First-principles data

| crystal | space group | case | functional | remark | result |
|---|---|---|---|---|---|
| 4H-SiC | P63mc | P on Si's site next to a vacancy of C, 4H polytype, charge 0, spin 1/2, on the quasi-cubic site of C and the quasi-cubic site of Si, about Cs symmetry, nucleus: C with 4 Si at 1.88 to 1.91 Å, 4.76 Å from the atom with the most spin, mean of 2 alike | HSE06 | - | ¹³C isotropic hyperfine parameter a_iso 34.6 MHz; ¹³C anisotropic hyperfine parameter b (A∥ = a + 2b) 4.13 MHz; net unpaired spin inside the atomic Voronoi polyhedron 0.045 electrons; local s-channel spin population (PAW-sphere projection) 0.005 electrons; PAW-sphere p spin population of the atom 0.022 electrons |
| cubic diamond (C) | - | V(C)–V(C) center, charge +1, spin 1/2, about Cs symmetry, nucleus: C with 4 C at 1.54 to 1.56 Å, 4.4 Å from the atom with the most spin | r2SCAN on HSE06 geometries | may be spin-contaminated; in a test radical the isotropic part was over 25% off the all-electron value | ¹³C isotropic hyperfine parameter a_iso -18.3 MHz; ¹³C anisotropic hyperfine parameter b (A∥ = a + 2b) -2.82 MHz |